According to r2SCAN, Zr8FeRh3 (space group C222, No. 21) has an average net Bader charge per Zr atom of 0.91 e, an average net Bader charge per Fe atom of -1.41 e and an average net Bader charge per Rh atom of -1.96 e. At the r²SCAN+rVV10 level, C10H7BF2N2O2 (space group P-1) shows a mean Bader basin volume V_Bader of C of 9.8 Å^3, a mean Bader basin volume V_Bader of H of 6.0 Å^3, a mean Bader basin volume V_Bader of B of 1.1 Å^3, a mean Bader basin volume V_Bader of O of 14.4 Å^3, a mean Bader basin volume V_Bader of N of 13.9 Å^3 and a mean Bader basin volume V_Bader of F of 16.6 Å^3. According to r²SCAN shifted to the HSE06 gap, CuPtPS2 (space group Cmc21, No. 36) has a theoretical absorption onset relative to the band gap of 0.57 eV, a direct absorption onset at α = 10 μm⁻¹ of 1.50 eV, a coefficient of direct absorption for 589 nm light of 29 per μm and an ideal solar cell efficiency η (thickness L = 0.5 μm, direct absorption) of 14.1 %. At the r2SCAN level, MnS2 (space group Fd-3m) shows a volume-normalized absorption cross section of a small nanosphere in water (400–700 nm) of 15 μm²/μm³ and a volume-normalized absorption cross section of a small nanosphere in water (700–1350 nm) of 2.6 μm²/μm³. At the r2SCAN level, FePd4Au (space group Pmmm) shows an elastic modulus c11 of 221 GPa, an elastic modulus c12 of 173 GPa, an elastic modulus c13 of 126 GPa, an elastic modulus c22 of 207 GPa, an elastic modulus c23 of 165 GPa and an elastic modulus c33 of 244 GPa. At the r2SCAN level, ThAl2 (space group Fd-3m, No. 227) shows a reflectivity (450 nm) of 63 %, a reflectivity (550 nm) of 68 %, a reflectivity (633 nm) of 68 % and a reflectivity (650 nm) of 68 %. At the r2SCAN level, Y7Ni16 (space group I-42m, No. 121) shows a spontaneous magnetization of 0.025 T and a spin polarisation P(E_F) of -19 %. At the r2SCAN level, SrAlF6 (space group R-3m, No. 166) shows a logarithmic derivative of the magnetic moment with respect to volume of 0.05 and a bulk modulus of 72.8 GPa. At the r2SCAN level, Sc5Mo (space group Cm, No. 8) shows a mean Bader basin volume V_Bader of Sc of 19.1 Å^3 and a mean Bader basin volume V_Bader of Mo of 41.7 Å^3. According to HSE06, Fr2KYAt6 (space group Fm-3m, No. 225) has a theoretical E_g of 3.55 eV. At the r2SCAN level, CaZn2Ga4 (space group C2/m, No. 12) shows a real relative permittivity (n² − k²) at 633 nm of -6.9 and a dielectric loss factor ε″ at 633 nm wavelength of 36. According to r²SCAN+rVV10, Rb2InSb2 (space group C2/m) has an α_s (opaque sample) of 67 %, a T_vis of a 10 nm film of 41 %, a bandwidth of hyperbolic dispersion of 0.17 eV and a mean interband ε″ (800–2500 nm) of 3.6. At the r²SCAN+rVV10 level, Ga4BiAs3 (space group P-43m) shows a volume-normalized absorption cross section of a small nanosphere in water (400–700 nm) of 6.9 μm²/μm³ and a volume-normalized absorption cross section of a small nanosphere in water (700–1350 nm) of 1.2 μm²/μm³. According to r2SCAN, Ru2AlSn (space group P4/mmm) has an unscreened Drude ħω_p of 6.03 eV, a lowest unscreened intraband plasma energy over electric-field directions of 5.89 eV, an energy of the lowest-lying plasmon of 1.45 eV, an optical transparency window width ΔE above the plasmon of 0.00 eV, an α_s (opaque sample) of 47 % and a T_vis of a 10 nm film of 31 %. At the r2SCAN level, TiMo2S4 (space group C2/m) shows a maximum integrated spin magnetization within an atomic sphere of 0.94 μB. According to r²SCAN with spin–orbit coupling, V6Sn2C (space group P-62m, No. 189) has a magnetocrystalline anisotropy K of 0.18 MJ/m³ and a magnetocrystalline energy of 0.025 meV per magnetic atom. According to r2SCAN, YS2 (space group C2/m) has a bulk modulus divided by modulus of rigidity of 2.31, a compressional wave velocity of 5.70 km s⁻¹, a sound velocity v_T (shear mode) of 2.99 km s⁻¹, a mean sound velocity v_m of 3.34 km s⁻¹, a Debye characteristic temperature of 350 K and a minimum phonon thermal conductivity of 0.80 W/m·K. According to r2SCAN, Rb3Sr2PtO6 (space group C2/m) has a density-of-states mass of conduction electrons of 15 m₀, an effective density of states in the conduction band at 300 K of 1.4e+21 cm^-3, a CB1–CB2 separation within the CBM spin channel of 2.19 eV, an effective mass (holes) of 5.0 m₀, an effective hole mass for density of states calculations of 9.2 m₀ and a valence-band effective DOS at 300 K of 7e+20 cm^-3. At the r2SCAN level, LaMgAu4In2 (space group R-3m, No. 166) shows an unscreened Drude ħω_p of 5.33 eV, a lowest unscreened intraband plasma energy over electric-field directions of 3.86 eV, an energy of the lowest-lying plasmon of 11.21 eV, a localized surface plasmon resonance quality factor −ε_1/ε_2 at 633 nm of 0.58, an α_s (opaque sample) of 30 % and a T_vis of a 10 nm film of 26 %. At the r2SCAN level, LaNiSb2 (space group I4/mmm, No. 139) shows a DOS(E_F) (with SOC) of 0.67 per eV per atom. According to r2SCAN, Ag3AuS2 (space group I4132, No. 214) has an average net Bader charge per Ag atom of 0.42 e, an average net Bader charge per Au atom of 0.02 e and an average net Bader charge per S atom of -0.64 e. At the r²SCAN+U+rVV10 level, V3BrCl7 (space group Cm, No. 8) shows a volume of 23.4 Å³ per atom. At the r2SCAN level, Zr3SiO8 (space group I-42m, No. 121) shows a bulk modulus B_0 of 228 GPa. At the HSE06 level, NiTeO4 (space group P2/m) shows a theoretical E_g of 2.60 eV.